Computed values

Crystal  Space group  Case  Theory  Remark  Result
monoclinic Bi$_{3}$AsSe$_{3}$  P2$_{1}$/m  (010) surface plane, 8.4 Å film  HSE  -  conduction band minimum below the vacuum level 4.34 eV
hexagonal Ti$_{2}$FeAl$_{3}$  P6$_{3}$/mmc  (10$\bar{1}$0) surface plane, 8.7 Å film  HSE  doubtful  WF 4.12 eV
monoclinic TiSn$_{2}$TaS$_{8}$  P2/m  isolated sheet, 1 layer  HSE06+D3(BJ)  doubtful  DOS within ~0.2 eV of E$_{F}$ 0.122 states/eV per atom
SrMg2O3  Immm  (100) surface, 8.3 Å film  r²SCAN  -  theoretical E$_{g}$ (direct) 2.459 eV
GaBaP2O8  P-3, no. 147  -  OFR2  -  DOS within ~0.4 eV of E$_{F}$ 0.665 states/eV per atom
chalcopyrite-type CuPN$_{2}$  -  Ni on the Cu site, 1 in 16  GGA-PBEsol  -  theoretical energy separation between the highest filled and lowest empty states 0.431 eV
tetragonal iridium(IV) oxide  P4$_{2}$/mnm  Cd on the Ir site, 1 in 8  r²SCAN  -  DOS within ~0.4 eV of E$_{F}$ 0.517 states/eV per atom
half-Heusler TiPtGe  -  Fe on the Ti site, 1 in 8  LDA  -  total magnetic moment per cell 4 μB; maximum local spin moment 3.072 μB
tetragonal Cs$_{2}$TcBr$_{4}$I$_{2}$  I4/mmm  (100) surface plane, 3.9 Å film  HSE  -  WF 5.70 eV
paramelaconite (Cu$_{4}$O$_{3}$)  -  Zn on the Cu site (4-fold site), 1 in 16  r²SCAN  -  unit cell dimension a 5.821 angstrom; unit cell dimension c 9.858 angstrom; average distance from the impurity site to the 4 nearest atoms 1.992 angstrom; volumetric strain based on volume per atom 0.733 %
tetragonal ScRu$_{2}$Ga$_{2}$  P4/mbm  (100) surface plane, 14.1 Å film  r²SCAN  -  WF 4.48 eV
In2GaAl2N5  F222  -  HSE  -  unit cell dimension a 4.627 angstrom; b-axis lattice constant 4.626 angstrom; unit cell dimension c 23.26 angstrom; density 5.647 g/cc; mean distance to the closest neighbouring atom 1.983 angstrom; average distance between In and its 4 nearest neighbours 2.127 angstrom